Formula & Theory & Remark & Arrhenius activation energy for diffusion along [-111], including any point-defect formation term [eV] & Arrhenius activation energy for diffusion along [1-45], including any point-defect formation term [eV] & Minimum activation energy over directions, referenced to bulk diffusion [eV] & ΔQ + E_seg for the direction of lowest activation energy, with ΔQ = Q_gb − Q_bulk [eV] \\
\hline
Zn transport along the Σ7 symmetric tilt grain boundary of fcc Al (boundary plane (321), tilt axis [-111]) & r²SCAN & this method missed its lab check & 1.00 & 1.04 & -0.41 & -0.67 \\